Relaxed structures from a DFT study of these cases:
- a 2-atom Sb cluster on monolayer MoSe2
- a single Sb adatom on monolayer MoSe2
- a 3-atom Sb cluster on monolayer MoSe2
- a 4-atom Sb cluster on monolayer MoSe2
- a 5-atom Sb cluster on monolayer MoSe2
- a 6-atom Sb cluster on monolayer MoSe2

They can include metastable forms and reference structures, such as a clean host or a free molecule. Learned potentials proposed many of the starting structures, and made any amorphous part.

A slab (Mo16SbSe32, net moment 3 μB), relaxed in r2SCAN+rVV10:
49
Lattice="13.2152 0 0 6.6076 11.4447 0 0 0 21.8" pbc="T T F"
Se 1.652 0.954 2
Se 4.956 0.954 2.001
Se 8.259 0.953 2
Se 11.563 0.954 2.002
Se 3.304 3.815 2
Se 6.607 3.815 2
Se 9.912 3.815 2.002
Se 13.214 3.815 2.001
Se 4.956 6.676 2.001
Se 8.26 6.676 2
Se 11.563 6.676 2
Se 14.867 6.676 2
Se 6.608 9.537 2
Se 9.912 9.537 2.001
Se 13.215 9.537 2.001
Se 16.519 9.537 2
Mo 0.001 -0.001 3.657
Mo 3.304 0 3.657
Mo 6.607 0 3.657
Mo 9.91 -0.001 3.656
Mo 1.652 2.86 3.656
Mo 4.955 2.861 3.657
Mo 8.259 2.86 3.656
Mo 11.563 2.861 3.66
Mo 3.303 5.722 3.657
Mo 6.608 5.722 3.657
Mo 9.911 5.724 3.656
Mo 13.215 5.723 3.656
Mo 4.956 8.584 3.657
Mo 8.26 8.583 3.657
Mo 11.563 8.584 3.657
Mo 14.867 8.583 3.657
Se 1.652 0.954 5.314
Se 4.956 0.954 5.314
Se 8.259 0.953 5.315
Se 11.563 0.951 5.313
Se 3.304 3.815 5.313
Se 6.608 3.815 5.313
Se 9.91 3.816 5.313
Se 13.217 3.816 5.313
Se 4.956 6.676 5.313
Se 8.26 6.677 5.313
Se 11.563 6.677 5.315
Se 14.867 6.676 5.313
Se 6.608 9.537 5.314
Se 9.912 9.538 5.314
Se 13.215 9.537 5.314
Se 16.519 9.537 5.314
Sb 11.563 2.86 8.473

A slab (Mo16SbSe32, net moment 1 μB), relaxed in r2SCAN+rVV10:
49
Lattice="13.2152 0 0 6.6076 11.4447 0 0 0 21.8" pbc="T T F"
Se 8.257 0.947 1.997
Se 11.565 0.94 1.985
Se 1.652 0.954 2
Se 4.957 0.955 2.003
Se 3.305 3.817 2.001
Se 6.601 3.816 1.997
Se 9.909 3.814 2.023
Se 13.229 3.819 1.989
Se 4.957 6.675 2.008
Se 8.249 6.684 1.985
Se 11.573 6.686 1.99
Se 14.868 6.676 2.007
Se 6.605 9.536 2.001
Se 9.912 9.537 2
Se 13.218 9.537 2.002
Se 16.518 9.539 2.008
Mo 11.598 2.833 3.639
Mo 9.904 5.766 3.64
Mo 3.303 0 3.656
Mo 9.914 0.009 3.661
Mo 13.211 -0.001 3.655
Mo 8.227 2.843 3.66
Mo 1.654 2.863 3.657
Mo 4.953 2.866 3.659
Mo 3.304 5.72 3.663
Mo 6.617 5.72 3.661
Mo 13.21 5.719 3.657
Mo 4.957 8.585 3.662
Mo 8.257 8.581 3.656
Mo 11.566 8.585 3.658
Mo 14.866 8.585 3.663
Mo 13.218 11.44 3.659
Se 8.254 0.948 5.324
Se 1.652 0.953 5.313
Se 4.953 0.952 5.314
Se 11.568 0.959 5.32
Se 3.302 3.814 5.319
Se 6.6 3.813 5.324
Se 9.916 3.817 5.263
Se 13.216 3.807 5.316
Se 4.96 6.675 5.319
Se 8.265 6.678 5.321
Se 11.558 6.681 5.316
Se 14.863 6.674 5.317
Se 6.609 9.538 5.316
Se 9.91 9.538 5.314
Se 13.213 9.536 5.32
Se 16.521 9.541 5.319
Sb 9.839 3.775 7.785

A slab (Mo16SbSe32, net moment 3 μB), relaxed in PBEsol:
49
Lattice="13.0708 0 0 6.5354 11.3196 0 0 0 21.5617" pbc="T T F"
Se 1.634 0.943 1.953
Se 4.902 0.944 1.952
Se 8.169 0.943 1.953
Se 11.437 0.943 1.954
Se 3.267 3.772 1.954
Se 6.536 3.772 1.954
Se 9.803 3.774 1.954
Se 13.071 3.774 1.954
Se 4.902 6.603 1.955
Se 8.17 6.603 1.954
Se 11.437 6.603 1.953
Se 14.704 6.603 1.954
Se 6.536 9.434 1.954
Se 9.802 9.433 1.952
Se 13.072 9.433 1.952
Se 16.338 9.434 1.954
Mo 0.002 0 3.617
Mo 3.269 -0.001 3.615
Mo 6.534 -0.001 3.615
Mo 9.801 0 3.616
Mo 1.634 2.828 3.616
Mo 4.901 2.829 3.617
Mo 8.169 2.828 3.616
Mo 11.437 2.83 3.617
Mo 3.267 5.659 3.617
Mo 6.536 5.659 3.617
Mo 9.804 5.662 3.617
Mo 13.069 5.661 3.617
Mo 4.902 8.491 3.617
Mo 8.17 8.49 3.617
Mo 11.437 8.491 3.615
Mo 14.704 8.49 3.617
Se 1.638 0.941 5.282
Se 4.901 0.942 5.279
Se 8.165 0.941 5.282
Se 11.437 0.946 5.282
Se 3.268 3.773 5.28
Se 6.535 3.773 5.28
Se 9.806 3.772 5.282
Se 13.068 3.771 5.282
Se 4.902 6.603 5.279
Se 8.169 6.604 5.28
Se 11.437 6.608 5.283
Se 14.705 6.604 5.28
Se 6.536 9.432 5.28
Se 9.804 9.434 5.279
Se 13.07 9.433 5.279
Se 16.338 9.433 5.28
Sb 11.437 2.83 7.942

A slab (Mo16SbSe32, net moment 3 μB), relaxed in rev-vdW-DF2:
49
Lattice="13.2148 0 0 6.6074 11.4444 0 0 0 21.7994" pbc="T T F"
Se 1.652 0.954 1.983
Se 4.955 0.954 1.983
Se 8.259 0.954 1.983
Se 11.563 0.955 1.986
Se 3.304 3.814 1.984
Se 6.608 3.815 1.984
Se 9.912 3.814 1.986
Se 13.214 3.814 1.986
Se 4.956 6.676 1.986
Se 8.259 6.676 1.984
Se 11.563 6.676 1.983
Se 14.867 6.676 1.984
Se 6.607 9.537 1.984
Se 9.911 9.537 1.984
Se 13.215 9.537 1.983
Se 16.518 9.537 1.984
Mo 0.002 0 3.656
Mo 3.304 0 3.656
Mo 6.607 0 3.656
Mo 9.909 0 3.656
Mo 1.653 2.859 3.656
Mo 4.955 2.861 3.657
Mo 8.258 2.859 3.656
Mo 11.563 2.861 3.661
Mo 3.303 5.722 3.657
Mo 6.608 5.722 3.657
Mo 9.912 5.724 3.656
Mo 13.214 5.724 3.656
Mo 4.955 8.584 3.657
Mo 8.259 8.583 3.657
Mo 11.563 8.584 3.656
Mo 14.866 8.583 3.657
Se 1.654 0.952 5.331
Se 4.956 0.953 5.329
Se 8.257 0.952 5.331
Se 11.563 0.951 5.329
Se 3.304 3.814 5.33
Se 6.607 3.814 5.33
Se 9.909 3.816 5.329
Se 13.217 3.816 5.329
Se 4.955 6.676 5.329
Se 8.259 6.676 5.33
Se 11.563 6.678 5.331
Se 14.867 6.676 5.33
Se 6.608 9.537 5.33
Se 9.912 9.537 5.329
Se 13.214 9.537 5.329
Se 16.518 9.537 5.33
Sb 11.563 2.861 8.287

A slab (Mo16Sb2Se32), relaxed in r2SCAN+rVV10:
50
Lattice="13.2152 0 0 6.6076 11.4447 0 0 0 21.8" pbc="T T F"
Se 1.652 0.955 1.997
Se 4.956 0.954 1.999
Se 8.259 0.954 2.001
Se 11.563 0.953 1.999
Se 3.304 3.815 1.999
Se 6.608 3.816 2
Se 9.911 3.815 1.999
Se 13.215 3.815 1.998
Se 4.956 6.676 2
Se 8.259 6.68 2.005
Se 11.564 6.675 1.997
Se 14.868 6.676 1.999
Se 6.611 9.535 2.004
Se 9.906 9.534 2.005
Se 13.215 9.537 1.999
Se 16.52 9.537 2
Mo 0.001 0.003 3.654
Mo 3.302 0.003 3.654
Mo 6.607 -0.001 3.657
Mo 9.912 -0.001 3.657
Mo 1.652 2.862 3.655
Mo 4.956 2.862 3.657
Mo 8.259 2.862 3.657
Mo 11.563 2.861 3.655
Mo 3.303 5.722 3.656
Mo 6.606 5.721 3.657
Mo 9.914 5.722 3.654
Mo 13.216 5.722 3.655
Mo 8.258 8.582 3.671
Mo 11.565 8.58 3.654
Mo 14.867 8.583 3.657
Mo 18.169 8.583 3.657
Se 1.652 0.957 5.315
Se 4.955 0.954 5.314
Se 8.26 0.954 5.313
Se 11.564 0.955 5.313
Se 3.303 3.815 5.313
Se 6.607 3.814 5.316
Se 9.913 3.815 5.313
Se 13.216 3.815 5.312
Se 4.953 6.675 5.316
Se 8.26 6.665 5.316
Se 11.566 6.675 5.315
Se 14.867 6.675 5.313
Se 6.598 9.543 5.316
Se 9.92 9.542 5.31
Se 13.215 9.536 5.314
Se 16.518 9.537 5.315
Sb 7.28 8.014 8.63
Sb 9.413 9.27 8.896

A slab (Mo16Sb2Se32), relaxed in r2SCAN+rVV10:
50
Lattice="13.2152 0 0 6.6076 11.4447 0 0 0 21.8" pbc="T T F"
Se 1.652 0.953 2
Se 4.955 0.956 1.996
Se 8.26 0.954 1.998
Se 11.564 0.953 2.001
Se 3.304 3.816 1.999
Se 6.608 3.816 1.998
Se 9.912 3.814 1.997
Se 13.215 3.815 1.998
Se 4.955 6.677 2
Se 8.258 6.678 2
Se 11.563 6.679 2
Se 14.868 6.676 1.999
Se 6.609 9.536 2.002
Se 9.915 9.535 2.005
Se 13.211 9.534 2.004
Se 16.52 9.536 2.001
Mo 0.001 -0.001 3.658
Mo 3.307 0.003 3.655
Mo 6.605 0.004 3.652
Mo 9.911 -0.001 3.657
Mo 1.652 2.861 3.656
Mo 4.956 2.862 3.655
Mo 8.259 2.861 3.655
Mo 11.563 2.862 3.656
Mo 3.304 5.722 3.657
Mo 6.607 5.722 3.656
Mo 9.91 5.721 3.653
Mo 13.216 5.721 3.654
Mo 4.956 8.583 3.659
Mo 8.259 8.583 3.659
Mo 11.563 8.58 3.669
Mo 14.869 8.582 3.657
Se 1.653 0.955 5.313
Se 4.957 0.957 5.315
Se 8.258 0.955 5.312
Se 11.563 0.954 5.313
Se 3.304 3.815 5.313
Se 6.607 3.815 5.313
Se 9.911 3.814 5.313
Se 13.216 3.815 5.313
Se 4.956 6.675 5.315
Se 8.259 6.674 5.316
Se 11.561 6.664 5.313
Se 14.868 6.675 5.316
Se 6.607 9.537 5.317
Se 9.907 9.543 5.317
Se 13.222 9.543 5.31
Se 16.519 9.538 5.316
Sb 10.507 8.217 8.72
Sb 12.94 8.726 8.835

A slab (Mo16Sb2Se32), relaxed in r2SCAN+rVV10:
50
Lattice="13.2152 0 0 6.6076 11.4447 0 0 0 21.8" pbc="T T F"
Se 1.652 0.954 2.001
Se 4.956 0.954 2
Se 8.259 0.955 1.999
Se 11.563 0.954 2
Se 3.304 3.814 2
Se 6.607 3.815 2
Se 9.911 3.815 2
Se 13.215 3.815 2
Se 4.956 6.676 1.999
Se 8.259 6.676 2
Se 11.563 6.676 1.999
Se 14.867 6.678 2.001
Se 6.608 9.537 1.999
Se 9.911 9.537 1.999
Se 13.217 9.537 2.002
Se 16.518 9.537 2.001
Mo -0.001 0 3.657
Mo 3.305 -0.001 3.657
Mo 6.608 0.002 3.657
Mo 9.911 0.002 3.656
Mo 1.652 2.861 3.657
Mo 4.956 2.861 3.657
Mo 8.259 2.862 3.657
Mo 11.563 2.861 3.657
Mo 3.305 5.722 3.656
Mo 6.608 5.722 3.657
Mo 9.911 5.722 3.657
Mo 13.214 5.722 3.656
Mo 4.957 8.583 3.656
Mo 8.259 8.584 3.657
Mo 11.562 8.582 3.656
Mo 14.867 8.583 3.661
Se 1.652 0.954 5.313
Se 4.956 0.954 5.315
Se 8.26 0.955 5.316
Se 11.563 0.954 5.314
Se 3.304 3.815 5.314
Se 6.608 3.815 5.314
Se 9.911 3.815 5.314
Se 13.215 3.815 5.313
Se 4.956 6.676 5.315
Se 8.259 6.676 5.314
Se 11.563 6.676 5.316
Se 14.867 6.671 5.313
Se 6.608 9.537 5.313
Se 9.911 9.537 5.314
Se 13.212 9.539 5.311
Se 16.523 9.54 5.313
Sb 14.594 8.786 8.582
Sb 13.08 9.876 10.224

A slab (Mo16Sb2Se32), relaxed in r2SCAN+rVV10:
50
Lattice="13.2152 0 0 6.6076 11.4447 0 0 0 21.8" pbc="T T F"
Se 1.652 0.954 1.998
Se 4.955 0.955 1.998
Se 8.26 0.954 1.999
Se 11.564 0.957 2.005
Se 3.303 3.816 2
Se 6.608 3.815 1.999
Se 9.915 3.813 2.005
Se 13.211 3.812 2.005
Se 4.955 6.676 2.001
Se 8.259 6.676 1.998
Se 11.563 6.676 1.998
Se 14.867 6.675 2
Se 6.608 9.537 1.999
Se 9.911 9.537 1.998
Se 13.215 9.537 1.998
Se 16.52 9.538 1.999
Mo 3.304 0 3.655
Mo 6.606 -0.001 3.654
Mo 1.654 2.859 3.656
Mo 4.956 2.861 3.656
Mo 8.257 2.861 3.657
Mo 11.563 2.861 3.671
Mo 3.303 5.722 3.658
Mo 6.609 5.722 3.657
Mo 9.912 5.725 3.655
Mo 13.214 5.725 3.656
Mo 4.956 8.584 3.657
Mo 8.26 8.583 3.655
Mo 11.563 8.584 3.655
Mo 14.867 8.584 3.656
Mo 6.611 11.444 3.655
Mo 16.517 11.443 3.657
Se 11.563 0.943 5.313
Se 1.655 0.952 5.315
Se 4.955 0.953 5.312
Se 8.256 0.952 5.315
Se 3.304 3.813 5.315
Se 6.607 3.815 5.316
Se 9.902 3.821 5.315
Se 13.223 3.82 5.315
Se 4.957 6.676 5.314
Se 8.26 6.678 5.314
Se 11.563 6.679 5.315
Se 14.866 6.678 5.315
Se 6.61 9.536 5.314
Se 9.912 9.537 5.312
Se 13.214 9.538 5.312
Se 16.519 9.536 5.315
Sb 10.557 2.183 8.598
Sb 12.627 3.509 8.98

A slab (Mo16Sb2Se32), relaxed in PBEsol:
50
Lattice="13.0708 0 0 6.5354 11.3196 0 0 0 21.5617" pbc="T T F"
Se 1.636 0.944 1.95
Se 11.437 0.942 1.95
Se 3.269 3.772 1.948
Se 9.802 3.774 1.95
Se 13.071 3.773 1.947
Se 11.438 6.605 1.95
Se 14.705 6.605 1.948
Se 4.9 0.942 1.954
Se 8.168 0.943 1.953
Se 6.535 3.775 1.952
Se 4.904 6.604 1.954
Se 8.168 6.612 1.965
Se 6.543 9.427 1.965
Se 9.794 9.428 1.969
Se 13.069 9.432 1.954
Se 16.34 9.432 1.952
Mo 0.002 0.004 3.612
Mo 3.264 0.004 3.619
Mo 6.534 -0.001 3.617
Mo 9.804 0 3.615
Mo 1.634 2.833 3.612
Mo 4.901 2.831 3.615
Mo 8.169 2.831 3.615
Mo 11.438 2.831 3.611
Mo 3.266 5.659 3.611
Mo 6.533 5.658 3.619
Mo 9.808 5.66 3.612
Mo 13.073 5.659 3.612
Mo 8.166 8.488 3.646
Mo 11.439 8.484 3.618
Mo 14.705 8.489 3.615
Mo 17.97 8.489 3.619
Se 4.902 0.946 5.28
Se 8.17 0.944 5.277
Se 11.438 0.946 5.277
Se 1.632 0.952 5.282
Se 3.266 3.775 5.276
Se 6.535 3.77 5.281
Se 9.806 3.772 5.277
Se 13.072 3.774 5.275
Se 4.896 6.6 5.283
Se 8.17 6.584 5.29
Se 11.444 6.597 5.282
Se 14.706 6.601 5.276
Se 6.519 9.443 5.29
Se 9.814 9.44 5.288
Se 13.074 9.432 5.279
Se 16.335 9.434 5.281
Sb 7.214 7.934 8.274
Sb 9.354 9.191 8.626

A slab (Mo16Sb2Se32), relaxed in rev-vdW-DF2:
50
Lattice="13.2148 0 0 6.6074 11.4444 0 0 0 21.7994" pbc="T T F"
Se 1.652 0.955 1.981
Se 4.955 0.954 1.985
Se 8.259 0.954 1.986
Se 11.563 0.953 1.983
Se 3.304 3.815 1.983
Se 6.607 3.816 1.984
Se 9.91 3.815 1.983
Se 13.215 3.815 1.982
Se 4.956 6.676 1.984
Se 8.259 6.68 1.989
Se 11.564 6.676 1.981
Se 14.867 6.676 1.982
Se 6.611 9.534 1.989
Se 9.906 9.534 1.991
Se 13.214 9.537 1.984
Se 16.519 9.537 1.984
Mo 0.002 0.003 3.654
Mo 3.301 0.004 3.656
Mo 6.606 0 3.658
Mo 9.912 -0.001 3.657
Mo 1.652 2.862 3.655
Mo 4.956 2.862 3.657
Mo 8.259 2.862 3.657
Mo 11.563 2.861 3.654
Mo 3.303 5.722 3.655
Mo 6.606 5.721 3.657
Mo 9.915 5.722 3.654
Mo 13.216 5.722 3.655
Mo 8.257 8.582 3.672
Mo 11.565 8.579 3.655
Mo 14.867 8.583 3.656
Mo 18.168 8.583 3.656
Se 1.651 0.958 5.331
Se 4.955 0.955 5.33
Se 8.26 0.954 5.328
Se 11.564 0.955 5.328
Se 3.303 3.816 5.328
Se 6.607 3.814 5.331
Se 9.913 3.815 5.328
Se 13.215 3.815 5.327
Se 4.952 6.674 5.331
Se 8.26 6.664 5.332
Se 11.567 6.673 5.331
Se 14.867 6.675 5.328
Se 6.597 9.543 5.332
Se 9.919 9.541 5.327
Se 13.216 9.536 5.33
Se 16.517 9.537 5.331
Sb 7.269 8.008 8.585
Sb 9.425 9.275 8.86

A slab (Mo16Sb2Se32), relaxed in PBEsol:
50
Lattice="13.0708 0 0 6.5354 11.3196 0 0 0 21.5617" pbc="T T F"
Se 1.634 0.944 1.953
Se 4.903 0.943 1.954
Se 8.169 0.944 1.954
Se 11.437 0.944 1.954
Se 3.267 3.772 1.953
Se 6.536 3.773 1.953
Se 9.803 3.773 1.953
Se 13.071 3.773 1.954
Se 4.902 6.602 1.952
Se 8.169 6.602 1.952
Se 11.436 6.602 1.954
Se 14.704 6.607 1.957
Se 6.536 9.434 1.951
Se 9.804 9.433 1.953
Se 13.074 9.432 1.959
Se 16.335 9.432 1.957
Mo 0 0 3.616
Mo 3.268 0 3.616
Mo 6.537 0.003 3.617
Mo 9.802 0.001 3.616
Mo 1.634 2.83 3.617
Mo 4.902 2.83 3.617
Mo 8.17 2.831 3.617
Mo 11.437 2.83 3.617
Mo 3.269 5.66 3.615
Mo 6.536 5.659 3.616
Mo 9.802 5.659 3.617
Mo 13.07 5.66 3.617
Mo 4.903 8.489 3.614
Mo 8.168 8.489 3.615
Mo 11.435 8.487 3.616
Mo 14.707 8.489 3.626
Se 1.634 0.943 5.279
Se 4.901 0.945 5.281
Se 8.17 0.945 5.282
Se 11.437 0.943 5.28
Se 3.268 3.774 5.28
Se 6.535 3.773 5.28
Se 9.803 3.773 5.28
Se 13.071 3.773 5.28
Se 4.902 6.604 5.279
Se 8.169 6.604 5.279
Se 11.435 6.601 5.281
Se 14.706 6.598 5.285
Se 6.535 9.432 5.278
Se 9.8 9.432 5.279
Se 13.067 9.434 5.278
Se 16.345 9.436 5.284
Sb 14.264 8.867 8.373
Sb 12.773 9.954 10.053

A slab (Mo16Sb2Se32), relaxed in rev-vdW-DF2:
50
Lattice="13.2148 0 0 6.6074 11.4444 0 0 0 21.7994" pbc="T T F"
Se 1.653 0.955 1.985
Se 4.96 0.951 1.99
Se 8.257 0.952 1.987
Se 11.562 0.954 1.984
Se 3.304 3.816 1.986
Se 6.608 3.814 1.981
Se 9.912 3.814 1.982
Se 13.215 3.816 1.986
Se 4.955 6.675 1.983
Se 8.259 6.675 1.981
Se 11.563 6.675 1.983
Se 14.866 6.677 1.987
Se 6.607 9.537 1.982
Se 9.91 9.536 1.98
Se 13.216 9.54 1.99
Se 16.516 9.536 1.985
Mo 0 0 3.656
Mo 6.611 0 3.67
Mo 9.913 0 3.657
Mo 1.652 2.862 3.658
Mo 4.957 2.864 3.656
Mo 8.26 2.864 3.654
Mo 11.563 2.861 3.657
Mo 3.304 5.724 3.658
Mo 6.607 5.722 3.654
Mo 9.911 5.722 3.654
Mo 13.214 5.723 3.658
Mo 4.956 8.582 3.655
Mo 8.258 8.582 3.653
Mo 11.558 8.582 3.653
Mo 14.868 8.582 3.66
Mo 9.909 11.44 3.655
Se 1.652 0.953 5.33
Se 4.948 0.959 5.326
Se 8.27 0.959 5.33
Se 11.565 0.954 5.331
Se 3.305 3.817 5.331
Se 6.608 3.818 5.33
Se 9.91 3.817 5.328
Se 13.214 3.815 5.33
Se 4.958 6.676 5.328
Se 8.258 6.675 5.326
Se 11.56 6.675 5.328
Se 14.867 6.675 5.335
Se 6.608 9.536 5.327
Se 9.907 9.535 5.33
Se 13.211 9.528 5.329
Se 16.523 9.536 5.332
Sb 14.167 10.684 8.604
Sb 5.735 0.923 8.998

A slab (Mo16Sb3Se32, net moment 1 μB), relaxed in r2SCAN+rVV10:
51
Lattice="13.2152 0 0 6.6076 11.4447 0 0 0 21.8" pbc="T T F"
Se 1.653 0.953 1.993
Se 4.957 0.955 1.995
Se 8.258 0.953 1.995
Se 11.565 0.959 2.008
Se 3.302 3.816 1.999
Se 6.606 3.816 1.998
Se 9.914 3.815 2.001
Se 13.212 3.812 2.003
Se 4.955 6.678 2.005
Se 8.26 6.676 2.002
Se 11.562 6.676 1.998
Se 14.869 6.676 1.999
Se 6.608 9.537 2.003
Se 9.911 9.533 1.997
Se 13.216 9.536 1.998
Se 16.52 9.535 2
Mo 3.306 -0.001 3.649
Mo 0.01 0.001 3.657
Mo 6.607 -0.001 3.654
Mo 1.654 2.855 3.653
Mo 4.954 2.861 3.655
Mo 8.257 2.859 3.651
Mo 11.559 2.868 3.669
Mo 6.608 5.722 3.659
Mo 9.912 5.722 3.658
Mo 13.215 5.726 3.654
Mo 16.517 5.722 3.659
Mo 4.956 8.586 3.661
Mo 8.261 8.583 3.659
Mo 11.563 8.584 3.655
Mo 14.867 8.583 3.658
Mo 16.511 11.442 3.654
Se 11.561 0.945 5.305
Se 1.662 0.953 5.316
Se 4.955 0.952 5.311
Se 8.255 0.952 5.315
Se 3.301 3.811 5.315
Se 6.606 3.812 5.313
Se 9.901 3.82 5.318
Se 13.225 3.823 5.315
Se 4.956 6.675 5.316
Se 8.26 6.676 5.318
Se 11.565 6.677 5.317
Se 14.865 6.677 5.317
Se 6.611 9.539 5.318
Se 9.914 9.54 5.313
Se 13.214 9.538 5.312
Se 16.516 9.538 5.317
Sb 11.583 4.273 8.54
Sb 11.464 1.567 8.598
Sb 13.938 2.7 8.699

A slab (Mo16Sb3Se32, net moment 1 μB), relaxed in r2SCAN+rVV10:
51
Lattice="13.2152 0 0 6.6076 11.4447 0 0 0 21.8" pbc="T T F"
Se 1.654 0.956 1.996
Se 4.957 0.956 2
Se 8.256 0.955 1.998
Se 11.564 0.957 1.999
Se 3.304 3.814 2.005
Se 6.609 3.814 2.004
Se 9.913 3.814 1.999
Se 13.215 3.813 2.005
Se 4.955 6.675 2.006
Se 8.258 6.678 1.999
Se 11.565 6.677 1.996
Se 14.868 6.674 2.002
Se 6.606 9.536 1.998
Se 9.912 9.537 1.998
Se 13.217 9.539 2
Se 16.519 9.533 1.998
Mo 16.513 11.441 3.65
Mo 0.004 -0.001 3.651
Mo 3.304 -0.001 3.654
Mo 6.606 0 3.657
Mo 1.653 2.855 3.66
Mo 4.956 2.86 3.661
Mo 8.262 2.86 3.659
Mo 11.558 2.863 3.662
Mo 3.302 5.721 3.661
Mo 6.609 5.722 3.66
Mo 9.912 5.726 3.65
Mo 13.213 5.726 3.657
Mo 8.259 8.586 3.655
Mo 11.563 8.584 3.654
Mo 14.867 8.582 3.657
Mo 18.17 8.585 3.659
Se 1.653 0.947 5.317
Se 11.56 0.943 5.303
Se 4.954 0.951 5.315
Se 8.261 0.951 5.316
Se 3.304 3.812 5.318
Se 6.61 3.814 5.318
Se 9.908 3.821 5.314
Se 13.219 3.818 5.313
Se 4.957 6.677 5.315
Se 8.262 6.68 5.313
Se 11.562 6.68 5.314
Se 14.866 6.678 5.317
Se 6.609 9.541 5.315
Se 9.913 9.538 5.312
Se 13.214 9.537 5.312
Se 16.517 9.539 5.315
Sb 10.256 2.19 8.516
Sb 12.535 0.488 8.631
Sb 12.758 3.192 8.774

A slab (Mo16Sb3Se32, net moment 1 μB), relaxed in r2SCAN+rVV10:
51
Lattice="13.2152 0 0 6.6076 11.4447 0 0 0 21.8" pbc="T T F"
Se 1.655 0.958 2.01
Se 4.965 0.954 1.995
Se 8.259 0.954 2.003
Se 11.554 0.957 1.991
Se 3.309 3.82 1.997
Se 6.607 3.815 2.007
Se 9.91 3.814 2.002
Se 13.212 3.82 1.994
Se 4.957 6.676 2
Se 8.26 6.674 2
Se 11.563 6.676 2.001
Se 14.867 6.677 2.001
Se 6.602 9.53 1.991
Se 9.914 9.531 1.996
Se 13.217 9.537 2.004
Se 16.518 9.537 2
Mo 19.8 11.441 3.639
Mo 6.609 0.002 3.661
Mo 4.952 2.857 3.66
Mo 8.261 2.86 3.662
Mo 11.566 2.862 3.657
Mo 14.865 2.887 3.655
Mo 3.304 5.723 3.656
Mo 6.609 5.726 3.661
Mo 9.912 5.721 3.658
Mo 13.213 5.722 3.657
Mo 4.954 8.582 3.659
Mo 8.258 8.58 3.655
Mo 11.564 8.581 3.659
Mo 14.869 8.583 3.66
Mo 9.936 11.436 3.651
Mo 16.518 11.444 3.659
Se 1.647 0.949 5.265
Se 4.959 0.95 5.323
Se 8.261 0.953 5.319
Se 11.559 0.954 5.318
Se 3.305 3.822 5.319
Se 6.606 3.815 5.317
Se 9.914 3.814 5.319
Se 13.212 3.819 5.319
Se 4.953 6.679 5.318
Se 8.262 6.677 5.322
Se 11.563 6.675 5.317
Se 14.866 6.676 5.316
Se 6.604 9.528 5.306
Se 9.916 9.534 5.319
Se 13.217 9.536 5.317
Se 16.521 9.537 5.322
Sb 1.813 1.309 7.921
Sb 6.173 8.637 8.167
Sb 7.356 10.713 9.285

A slab (Mo16Sb3Se32, net moment 1 μB), relaxed in PBEsol:
51
Lattice="13.0708 0 0 6.5354 11.3196 0 0 0 21.5617" pbc="T T F"
Se 1.633 0.939 1.946
Se 4.901 0.944 1.946
Se 8.17 0.944 1.948
Se 3.265 3.774 1.95
Se 14.705 6.603 1.949
Se 9.803 9.431 1.949
Se 13.07 9.431 1.948
Se 11.44 0.952 1.973
Se 6.534 3.774 1.95
Se 9.81 3.771 1.96
Se 13.062 3.768 1.962
Se 4.902 6.605 1.955
Se 8.172 6.601 1.954
Se 11.435 6.6 1.951
Se 6.537 9.438 1.958
Se 16.34 9.435 1.951
Mo 0.015 0.003 3.624
Mo 1.637 2.819 3.611
Mo 4.899 2.828 3.612
Mo 8.166 2.828 3.611
Mo 11.431 2.838 3.643
Mo 6.537 5.659 3.616
Mo 9.805 5.659 3.621
Mo 13.071 5.667 3.612
Mo 16.335 5.66 3.615
Mo 8.172 8.489 3.616
Mo 11.437 8.489 3.612
Mo 14.705 8.49 3.612
Mo 17.972 8.493 3.618
Mo 9.805 11.318 3.61
Mo 13.069 11.318 3.61
Mo 16.327 11.317 3.617
Se 1.648 0.948 5.29
Se 4.903 0.941 5.275
Se 8.159 0.942 5.282
Se 11.43 0.931 5.278
Se 3.264 3.77 5.279
Se 6.532 3.771 5.277
Se 9.787 3.783 5.295
Se 13.091 3.783 5.289
Se 4.901 6.602 5.278
Se 8.168 6.605 5.282
Se 11.44 6.604 5.286
Se 14.705 6.608 5.279
Se 6.541 9.429 5.282
Se 9.807 9.434 5.277
Se 13.07 9.434 5.274
Se 16.334 9.429 5.281
Sb 11.329 4.184 8.348
Sb 11.239 1.485 8.359
Sb 13.706 2.669 8.369

A slab (Mo16Sb3Se32, net moment 1 μB), relaxed in rev-vdW-DF2:
51
Lattice="13.2148 0 0 6.6074 11.4444 0 0 0 21.7994" pbc="T T F"
Se 1.652 0.95 1.976
Se 4.955 0.954 1.98
Se 8.258 0.953 1.98
Se 11.564 0.959 1.996
Se 3.304 3.817 1.981
Se 6.606 3.817 1.984
Se 9.915 3.814 1.986
Se 13.209 3.812 1.987
Se 4.957 6.677 1.989
Se 8.26 6.675 1.987
Se 11.56 6.675 1.981
Se 14.869 6.677 1.981
Se 6.608 9.539 1.989
Se 9.91 9.535 1.981
Se 13.215 9.536 1.981
Se 16.52 9.537 1.984
Mo 1.655 2.853 3.649
Mo 13.215 5.729 3.649
Mo 0.012 0.002 3.66
Mo 6.606 -0.001 3.653
Mo 4.954 2.86 3.655
Mo 8.257 2.86 3.651
Mo 11.558 2.868 3.673
Mo 6.609 5.721 3.66
Mo 9.913 5.722 3.66
Mo 16.516 5.722 3.658
Mo 8.261 8.583 3.659
Mo 11.563 8.583 3.653
Mo 14.867 8.583 3.656
Mo 18.17 8.586 3.661
Mo 9.913 11.443 3.651
Mo 16.509 11.441 3.656
Se 11.558 0.943 5.322
Se 1.662 0.958 5.334
Se 4.955 0.952 5.327
Se 8.252 0.953 5.331
Se 3.299 3.811 5.329
Se 6.606 3.811 5.329
Se 9.9 3.821 5.337
Se 13.23 3.823 5.328
Se 4.955 6.675 5.33
Se 8.261 6.676 5.334
Se 11.567 6.677 5.332
Se 14.865 6.678 5.33
Se 6.612 9.537 5.334
Se 9.915 9.538 5.328
Se 13.213 9.537 5.326
Se 16.515 9.535 5.333
Sb 13.891 2.724 8.544
Sb 11.467 4.229 8.538
Sb 11.421 1.508 8.572
